{"formula": "amorphous mixed oxide of indium, gallium and zinc in the atomic proportions 1:1:2", "case": "In atom (bonded to 6 O at 2.10 to 2.28 Å) (the lower in coupling of 2 such), pristine structure from quench run 6", "xc": "HSE06 on r2SCAN geometries", "remark": "such values missed their lab check, which had only other elements; a learned potential made the glass", "quadrupole coupling C_Q of ¹¹⁵In [MHz]": -123}
{"formula": "the reaction Ru(CH2CHCHCH2)(PhEt)* → Ru(cyclo[C(CHCH3)CHCHCHCHCH])(CH2CHCHCH2)* + H* on Ru(10-11)", "case": "PhEt: ethylbenzene", "xc": "harmonic transition-state theory on RPBE//rev-vdW-DF2", "remark": "the barrier may be far too high, as the path may not begin at the reactant's lowest pose", "log10 of the forward rate constant in s⁻¹ (200 °C)": 3.8, "log10 of the forward rate constant in s⁻¹ (300 °C)": 5.4, "log10 of the forward rate constant in s⁻¹ (400 °C)": 6.6, "log10 of the reaction probability per collision from the gas (300 °C)": 0.0}